First-principles data

According to RPBE on rescaled r2SCAN geometries, (100) cleavage with Ir replacing Mo atoms at the fracture plane in Mo [Im-3m] (Ir coverage 2.52 atoms nm⁻² or 1 per 4 primitive 1×1 cells, no net cell charge, cleavage through a 1.58 Å interlayer gap) (remark: the same calculation in r2SCAN missed its lab check; may be of another magnetic state) has a segregation energy per Ir atom from the bulk to the relaxed fracture surface (negative for an embrittler) of -1.53 eV and a change in relaxed work of separation ΔW_sep/W_sep,0 relative to the pure crystal of -10.2 %.